Calculated properties

hydroxyl-covered monoclinic HfO2(-111) with OH densities of 2.3 nm⁻² (terminal) and 2.3 nm⁻² (bridging), O atom (bonded to C and Si; accepting an H bond from O) of intact adsorbed (3-aminopropyl)triethoxysilane, adsorbate coverage of 0.76 per nm²; r²SCAN ΔSCF on r²SCAN+rVV10 geometries (remark: its lab check passed, but had no case like this; partly dissociated, with a bond stretched by over 18%; a bond of the surface opens); binding energy E_b of the oxygen 1s level with respect to the vacuum level of the surface without adsorbates (calibrated to one measured line): 536.89 eV; O 1s binding energy shift relative to the substrate peak: 1.69 eV; ΔBE_initial(O 1s) vs. substrate peak: 0.49 eV; relaxation contribution to the O 1s chemical shift with respect to the substrate peak: 1.20 eV
amorphous SiO2 surface at a coverage of 4.1 OH per nm², surface O atom (bonded to Si, and to Al of the adsorbate; 0.6 Å below the adsorbate-free surface's top heavy atom; one of 2 alike) beside the adsorbed product of the step O-H* + O-AlMeCl* → (O)2AlCl* + CH4 (earlier: AlMe2Cl monomer binds at O-H and loses Me as CH4), adsorbate coverage of 0.69 per nm²; r²SCAN ΔSCF on r²SCAN+rVV10 geometries (remark: its lab check passed, but had no case like this; one small patch, and a learned potential made the glass; the surface is metastable, as it has a lower form; the product may have lower forms); binding energy E_b of the oxygen 1s level with respect to the vacuum level of the surface without adsorbates (calibrated to one measured line): 537.12 eV; O 1s binding energy shift relative to the substrate peak: -1.09 eV; ΔBE_initial(O 1s) vs. substrate peak: -1.11 eV; relaxation contribution to the O 1s chemical shift with respect to the substrate peak: 0.02 eV
bare α-Al2O3(0001), O atom (bonded to C and Si, and to Al of the surface) of intact adsorbed SiMe3(OMe), coverage 0.73 per nm²; r²SCAN ΔSCF on r²SCAN+rVV10 geometries (remark: its lab check passed, but had no case like this; at best metastable, as a reacted form is lower); binding energy E_b of the oxygen 1s level with respect to the vacuum level of the surface without adsorbates (calibrated to one measured line): 538.87 eV; O 1s binding energy shift relative to the substrate peak: 3.53 eV; ΔBE_initial(O 1s) vs. substrate peak: 2.92 eV; relaxation contribution to the O 1s chemical shift with respect to the substrate peak: 0.61 eV
clean amorphous InGaZnO4 surface, O atom (bonded to C, and to Zn of the surface) of intact adsorbed dicobalt hexacarbonyl tert-butylacetylene, adsorbate coverage of 0.86 per nm²; r²SCAN ΔSCF on r²SCAN+rVV10 geometries (remark: its lab check passed, but had no case like this; one small patch, and a learned potential made the glass); binding energy E_b of the oxygen 1s level with respect to the vacuum level of the surface without adsorbates (calibrated to one measured line): 539.68 eV; O 1s binding energy shift relative to the substrate peak: 3.65 eV; ΔBE_initial(O 1s) vs. substrate peak: 3.06 eV; relaxation contribution to the O 1s chemical shift with respect to the substrate peak: 0.59 eV